We ran RPBE//r²SCAN+rVV10 on the reaction In* + NH3(g) → In(NH3)* at a top In atom (originally bonded to 3 O and 3 F) on fluorinated (111)-oriented slab of bixbyite In2O3 with 3.4 × 10¹⁴ fluorine atoms per cm² (cell area 1.78 nm²) (remark: not checked against measurements; a state may be metastable) and found that its reaction energy of the ligand's uptake is -0.19 eV. When the reaction Al(hfac)2* + Hhfac(g) → Al(hfac)3* + H* (on O) at a top Al atom (originally bonded to 3 O) on pristine α-Al2O3(0001) (cell area 1.37 nm²) is calculated with HSE06-D3(BJ)//r²SCAN+rVV10 (remark: not checked against measurements; a state may be metastable; crowded by its periodic images), the reaction energy of the ligand's uptake is -2.26 eV. When the reaction Ni(CH3)* + Cl* + CH4(g) → Ni(CH3)2* + HCl(g) at a top Ni atom (originally bonded to 5 Cl) on NiCl2(10-14) slab (cell area 1.44 nm²) is calculated with rev-vdW-DF2//r²SCAN+rVV10 (remark: not checked against measurements; another spin state is close in energy; includes a rearrangement of the surface; its electronic state is in doubt), the reaction energy of the ligand's uptake is 1.20 eV. We ran RPBE//r²SCAN+rVV10 on the reaction Hf(C2H5)3* + Cl* + C2H6(g) → Hf(C2H5)4* + HCl(g) at a top Hf atom (originally bonded to 4 O and 3 Cl) on surface-chlorinated monoclinic HfO2(-111) (Cl coverage: 9.2 atoms/nm²) (cell area 1.31 nm²) (remark: not checked against measurements; includes the strain of a crowded layer; may include a rearrangement of the surface) and found that its reaction energy of the ligand's uptake is 3.22 eV. When the reaction HfBr* + F* + HBr(g) → HfBr2* + HF(g) at a top Hf atom (originally bonded to 6 F) on HfF4(100) slab (cell area 1.52 nm²) is calculated with HSE06-D3(BJ)//r²SCAN+rVV10 (remark: not checked against measurements; a state may be metastable), the reaction energy of the ligand's uptake is 0.26 eV. We ran rev-vdW-DF2//r²SCAN+rVV10 on the reaction Ti* + CH3OH(g) → Ti(OCH3)* + H* (on O) at a top Ti atom (originally bonded to 5 O) on bare anatase TiO2(101) (1.55 nm² cell) (remark: not checked against measurements) and found that its reaction energy of the ligand's uptake is -0.83 eV. When the reaction GaCl3* + NH3(g) → GaCl3(NH3)* at a top Ga atom (originally bonded to 3 O) on bare beta-Ga2O3(010) (cell area 1.37 nm²) is calculated with rev-vdW-DF2//r²SCAN+rVV10 (remark: not checked against measurements; a state may be metastable; the surface is metastable, as it has a lower form), the reaction energy of the ligand's uptake is -0.83 eV. When the reaction Al(PMe3)* + PMe3(g) → Al(PMe3)2* at the added Al atom (originally bonded to 5 F) on α-AlF3 (01-12) surface with one additional AlF3 unit on it (cell area 1.92 nm²) is calculated with r²SCAN+rVV10 (remark: not checked against measurements; a state may be metastable), the reaction energy of the ligand's uptake is -1.46 eV. We ran RPBE//r²SCAN+rVV10 on the reaction HfBr2* + F* + HBr(g) → HfBr3* + HF(g) at a top Hf atom (originally bonded to 6 F) on HfF4 in the amorphous phase (cell area 1.39 nm²) (remark: not checked against measurements; a state may be metastable; one site of one small amorphous model) and found that its reaction energy of the ligand's uptake is 0.63 eV. When the reaction Y* + F* + Ga(NMe2)3(g) → Y(NMe2)* + GaF(NMe2)2(g) at a top Y atom (originally bonded to 8 F) on YF3(010) (1.66 nm² cell) is calculated with RPBE//r²SCAN+rVV10 (remark: not checked against measurements), the reaction energy of the ligand's uptake is 1.11 eV. When the reaction Sc(OCH3)* + F* + Si(CH3)3(OCH3)(g) → Sc(OCH3)2* + SiF(CH3)3(g) at a top Sc atom (originally bonded to 5 F) on ScF3(100) at its fivefold site (1.62 nm² cell) is calculated with rev-vdW-DF2//r²SCAN+rVV10 (remark: not checked against measurements), the reaction energy of the ligand's uptake is 0.04 eV. We ran rev-vdW-DF2//r²SCAN+rVV10 on the reaction Zr* + F* + H2(g) → ZrH* + HF(g) at a top Zr atom (originally bonded to already come out onto the surface, 6.4 Å from its site, and has 6 F) on fluorinated monoclinic ZrO2(-111), with 18.0 F per nm² (in a rebuilt form of the surface, 1.33 nm² cell) (remark: not checked against measurements; includes a rearrangement of the surface; the surface has many rebuilt forms, and lower ones may exist; the surface is metastable, as it has a lower form) and found that its reaction energy of the ligand's uptake is 2.30 eV.